O-vacancy defect near the Hf0.5Zr0.5O2(100) (orthorhombic)/SiO2 (amorphous) interface, 5.7 Å into orthorhombic Hf0.5Zr0.5O2 from interface 2, site bonded to 2 Hf + 1 Zr
functional: HSE06
remark: one site in one model; a metastable level; a nearby site is lower; a lower state of another sort isn't counted; this method missed its lab check
ε(+1/0) − E_VBM (orthorhombic Hf0.5Zr0.5O2): 3.99 eV
transition level below conduction band of orthorhombic Hf0.5Zr0.5O2 (+1/0): 1.58 eV
thermodynamic transition level ε(+1/0) relative to the valence band maximum of amorphous SiO2: 4.36 eV
separation between the amorphous SiO2 conduction-band edge and the +1/0 trap level, E_C − E_t: 3.11 eV